{"formula": "clean monoclinic HfO₂(1̄11)", "case": "ordered monolayer of the phosphonic acid C10H6F17O3P (R-PO(OH)2 → RPO3H* + H*, R = 1H,1H,2H,2H-perfluorodecyl, H* on a surface anion)", "xc": "BEEF-vdW on rev-vdW-DF2 geometries", "remark": "not checked against measurements; a small difference, which magnifies errors; at one density or more, protons moved, so the layer isn't quite the equation's product", "reaction energy per added molecule (on going from 2.29 to 3.44 per nm², negative if favourable) [eV]": -2.3}
{"formula": "individual Ta atom on a free-standing 1H-WS₂ membrane with a hole of one W atom and the six S atoms bonded to it", "xc": "r²SCAN+rVV10", "remark": "this method missed its lab check; includes a lasting relaxation of the sheet; the empty opening is metastable", "binding energy (at its deepest site, against the free atom, positive if bound) [eV]": 9.93, "energy relative to the free atom (at the transition state for passing through) [eV]": -9.49, "energy relative to bulk Ta (at its deepest site) [eV]": -1.62, "energy relative to bulk Ta (at the transition state for passing through) [eV]": -1.18, "energy relative to an adatom on the pristine sheet (at its deepest site) [eV]": -7.58, "energy relative to an adatom on the pristine sheet (at the transition state for passing through) [eV]": -7.14}
{"formula": "H_O (one H on an O site) in amorphous In-Ga-Zn oxide with In:Ga:Zn = 1:1:4", "case": "q = -1, H–Ga = 1.56 Å, nearest O at 2.71 Å from H", "xc": "r2SCAN meta-GGA", "remark": "a learned potential made the glass; this method's wavenumbers just missed their lab check", "highest harmonic wavenumber of H [cm-1]": 1895, "Bader charge of H [e]": -0.41}
{"formula": "a single W adatom at a close-packed step of Mo(110)", "xc": "transition-state theory on PBEsol with r²SCAN+rVV10's prefactor", "remark": "the same calculation in r2SCAN+rVV10 missed its lab check on barriers; the prefactor is assumed, and may be tenfold off", "rate per path of descending the step by exchange (25 °C) [s⁻¹]": 93, "rate per path of descending the step by exchange (100 °C) [s⁻¹]": 10000, "rate per path of descending the step by exchange (250 °C) [s⁻¹]": 2.3e+06, "rate per path of descending the step by exchange (400 °C) [s⁻¹]": 4.5e+07}
{"formula": "wurtzite ZnO", "sg": "P6₃mc", "case": "vacancy-copper pair (V_Zn–Cu_Zn), charge -1, spin 1, about Cs symmetry, nucleus: Zn with 4 O at 1.95 to 2.03 Å, 3.22 Å from the atom with the most spin, mean of 2 alike", "xc": "HSE06 hybrid DFT", "remark": "the isotropic part lacks core polarization", "principal ⁶⁷Zn hyperfine value (smallest in size) [MHz]": -1.86, "principal ⁶⁷Zn hyperfine value (middle in size) [MHz]": -2.51, "principal ⁶⁷Zn hyperfine value (largest in size) [MHz]": -3.43}
{"formula": "bare (111)-oriented iridium surface", "case": "Si atom (bonded to 2 N and 2 C) of intact adsorbed SiMe2(NMe2)2, adsorbed at a surface density of 0.98 × 10¹⁴ per cm²", "xc": "PBEsol ΔSCF on r²SCAN+rVV10 geometries", "remark": "its lab check passed, but had no case like this; the hole is probably overscreened in this small cell", "core-level Si 2p3/2 binding energy (from the Fermi level, calibrated to one measured line) [eV]": 101.67}
{"formula": "gaseous SiH2", "case": "name: silylene", "xc": "binary-encounter-Bethe (BEB) theory on Hartree-Fock orbitals with an ωB97M-V threshold", "remark": "not checked against measurements", "total electron-impact ionization cross section at 70 eV [Å²]": 4.74, "total electron-impact ionization cross section at 100 eV [Å²]": 4.28, "total electron-impact ionization cross section at 200 eV [Å²]": 3.04, "total electron-impact ionization cross section at 500 eV [Å²]": 1.64, "total electron-impact ionization cross section at 1000 eV [Å²]": 0.962}
{"formula": "interstitial F solute at the symmetric Σ5 (310) grain boundary with tilt axis [001] in CsCl-structure NiAl", "case": "3.86 solute atoms/nm²", "xc": "r2SCAN meta-GGA", "remark": "the solute changed the boundary's structure", "shortest F-Al distance [Å]": 1.88, "expansion normal to the boundary, relative to the clean one [Å]": 0.35}
{"formula": "amorphous SiO2 with one OH group to six Si (modelled as Si36O75H6)", "case": "one NH3 molecule, at one cell's lowest site, centred 2.26 Å from the nearest atom of the undisturbed glass, closest contact N to H 1.55 Å", "xc": "PBE0-D3(BJ) on r²SCAN+rVV10 geometries", "remark": "not checked against measurements; the glass is a bond-switching model", "solution energy (from the free gas, negative if bound) [eV]": -0.88}
{"formula": "In₂O₃ (amorphous)", "case": "O atom (neighbours In at 2.15 Å (which has 6 O), In at 2.18 Å (5 O), In at 2.24 Å (4 O), In at 2.42 Å (5 O); 2.91 Å from the defect) at an O vacancy holding one H (charge +1; as H on metal; the missing O was bonded to 3 In; nearest metals In at 1.9 Å, In at 2.0 Å, In at 2.9 Å, In at 3.6 Å and In at 3.7 Å)", "xc": "r2SCAN meta-GGA", "remark": "not checked against measurements; a learned potential made the glass; without the cell's charged background, about 0.2 eV higher per unit of positive charge; with the core hole its sign may differ", "initial-state O 1s binding-energy shift (relative to its element's mean in the defect-free film) [eV]": 0.57, "initial-state O 1s binding-energy shift (relative to the same atom without the defect) [eV]": 0.23}
{"formula": "aqueous cleavage of the Zn-O bond of Zn(OH)(H2O)2-OZn(OH)(H2O)2 (a cluster model of an oxide of In, Ga, Zn or Sn, such as IGZO or ITO) by acetic acid", "case": "extra explicit waters: 3, etchant: 1 M, path: new group binds to the metal first", "xc": "r²SCAN-D4/SMD//B3LYP-D4", "remark": "this method missed its lab check; includes the metal's uptake of water; the metal may hold too few waters; forms with a further bridge, which can be much lower, were left out", "Gibbs energy of the reactant complex relative to the separated reactants (25 °C) [kJ/mol]": -35.5, "Gibbs energy of the first transition state relative to the separated reactants (Zn-O forms, 25 °C) [kJ/mol]": -34.3, "Gibbs energy of the intermediate relative to the separated reactants (with the bond whole and a new group other than water on the metal, 25 °C) [kJ/mol]": -49.9, "Gibbs energy of the second transition state relative to the separated reactants (Zn-O breaks, 25 °C) [kJ/mol]": -21.4, "Gibbs energy of the product complex relative to the separated reactants (25 °C) [kJ/mol]": -40.1}
{"formula": "gaseous FeCl2(CO)3", "case": "name: tricarbonyldichloroiron", "xc": "binary-encounter-Bethe (BEB) theory on Hartree-Fock orbitals with an ωB97M-V threshold", "remark": "not checked against measurements; Hartree-Fock's electronic state may differ from DFT's; a ground state's spin is unsure", "total electron-impact ionization cross section at 10 eV [Å²]": 0.0678, "total electron-impact ionization cross section at 12 eV [Å²]": 0.360, "total electron-impact ionization cross section at 15 eV [Å²]": 2.07, "total electron-impact ionization cross section at 20 eV [Å²]": 4.93, "total electron-impact ionization cross section at 30 eV [Å²]": 10.1, "total electron-impact ionization cross section at 50 eV [Å²]": 14.8}
{"formula": "amorphous In-Ga oxide (In:Ga = 1:1)", "case": "O atom (bonded to 1 In and 2 Ga; 3.10 Å from the defect) at an O vacancy holding two H (charge 0; as two H on metals; the missing O was bonded to 1 In and 2 Ga; nearest metals Ga at 1.8 Å, In at 2.1 Å, Ga at 2.9 Å, Ga at 3.0 Å and Ga at 3.3 Å)", "xc": "r2SCAN meta-GGA", "remark": "not checked against measurements; a learned potential made the glass; includes a lasting rearrangement of the glass; with the core hole its sign may differ", "initial-state O 1s binding-energy shift (relative to its element's mean in the defect-free film) [eV]": -0.65, "initial-state O 1s binding-energy shift (relative to the same atom without the defect) [eV]": -0.15}
{"formula": "dissociation step *CCHCHCHCC → *CCHCHCHC + *C on the (0001) facet of Ru", "xc": "rev-vdW-DF2", "C-C distance in the transition state (breaking bond) [Å]": 2.04, "magnitude of the transition state's imaginary frequency (rigid slab) [cm-1]": 265, "net Bader charge on the adsorbate in the transition state [e]": -1.28, "zero-point correction to the forward barrier [eV]": -0.05}
{"formula": "F-43m InP containing 3.1×10²⁰ cm⁻³ of Si_P defects (1.56% of P sites)", "case": "ordered neutral dopants, r2SCAN+rVV10 lattice parameters of the pristine host, spin-orbit coupling neglected", "xc": "r2SCAN meta-GGA", "remark": "the same calculation in HSE06 missed its lab check", "computed change in the band gap on doping (between the host-like band edges) [eV]": -0.063}
{"formula": "amorphous Si₃N₄ with surface densities of 4.3 NH₂ and 4.3 NH per nm²", "case": "tetraisopropoxohafnium adsorbed on a full inhibitor layer of acetic acid (bound by AcOH + NH2* → C2H3O2* + NH3; 4.3 per nm²), less one molecule per cell,, 1.16 nm² supercell", "xc": "r²SCAN+rVV10", "remark": "crowded by its periodic images; one patch of a glass that a learned potential made; the slab has a lower form", "shortest distance from the molecule's Hf to an inhibitor's O [Å]": 2.33, "height of the precursor's Hf above the undisturbed layer's top heavy atom [Å]": 0.8, "net Bader charge of the adsorbed molecule [e]": 0.00}
{"formula": "diamond cubic Si", "sg": "Fd3̄m", "case": "sulfur-carbon pair (S_Si–C_Si), charge +1, spin 1/2, about C3v symmetry, nucleus: Si with 1 C at 1.91 Å and 3 Si at 2.37 to 2.41 Å, 1.91 Å from the atom with the most spin, mean of 3 alike", "xc": "r²SCAN on HSE06 geometries", "remark": "sensitive to the k-mesh", "net spin on the atom (in its Voronoi cell) [electrons]": -0.002}
{"formula": "Langmuir–Hinshelwood step HCl* + O* → OH* + Cl* on Si-terminated CoSi₂(111)", "xc": "r²SCAN+rVV10//rev-vdW-DF2", "remark": "not checked against measurements", "reaction energy (each species adsorbed separately) [eV]": -1.58}
{"formula": "amorphous In-Zn-O with In:Zn = 1:2", "case": "O atom (bonded to 2 In and 2 Zn; 3.37 Å from the defect) at interstitial H (charge -1; as a hydroxyl; nearest metals Zn at 2.3 Å, Zn at 2.6 Å, Zn at 2.6 Å, Zn at 2.6 Å and Zn at 2.7 Å)", "xc": "HSE06 on r²SCAN geometries", "remark": "such values missed their lab check; a learned potential made the glass; it may ionize in a larger cell; metals trap two of the electrons, and in HSE06 such forms are almost never as stable as charge +1", "quadrupole coupling C_Q of ¹⁷O [MHz]": 1.50}
{"formula": "wurtzite AlN doped with 33.3% Sc on the cation sites", "case": "(0001) epitaxial film, 0% biaxial strain, alloy modeled by one Al₃₂Sc₁₆N₄₈ SQS, polarization reversal of 48 formula units along the lowest path found without constraints", "xc": "HSE06 on r²SCAN+rVV10 geometries", "computed band gap (at the transition state) [eV]": 4.22}
{"formula": "amorphous MoO₃ with 4.1 OH/nm² (model of the native oxide on Mo)", "case": "reaction O-H* + MoCl5 → O-MoCl4* + HCl at a full inhibitor layer of 3-hexyne (bound by hexyne + H* → C6H11*; 2.7 per nm²), 1.46 nm² supercell", "xc": "rev-vdW-DF2//r²SCAN+rVV10", "remark": "not checked against measurements; one patch of a glass that a learned potential made; the separated products may be too high", "reaction energy (from the separated reactants to the separated products) [eV]": 0.40}
{"formula": "model SiOCH: methylated a-SiO₂, 2.8 Si-CH₃ nm⁻², 1.4 OH nm⁻²", "case": "reaction O-H* + Ge2H6 → O-GeH3* + GeH4, 1.45 nm² supercell", "xc": "r²SCAN+rVV10", "remark": "one patch of a glass that a learned potential made; the slab may have a lower form", "Bader charge of the reacting O atom at the transition state [e]": -1.46, "Bader charge of the reacting H atom at the transition state [e]": 0.51}
{"formula": "L21 ZnNi₂Ge", "case": "single-crystalline, (111) top surface, I ∥ [101̄], specularity parameter p = 0 at all surfaces", "xc": "r²SCAN + a Boltzmann size-effect model", "remark": "not checked against measurements; its bulk resistivity comes from a calculation that missed its lab check", "square-wire resistivity at 295 K (5 nm wide) [μΩ cm]": 29.9, "square-wire resistivity at 295 K (10 nm wide) [μΩ cm]": 22.1, "square-wire resistivity at 295 K (20 nm wide) [μΩ cm]": 18.1}
{"formula": "the gas-phase dissociative electron attachment e⁻ + Nb(NtBu)(OH)2 → Nb(OH)2 + NtBu⁻", "xc": "B2GP-PLYP-D3(BJ)//ωB97X-D3(BJ)", "remark": "not checked against measurements", "thermochemical threshold energy at 0 K [eV]": 5.20}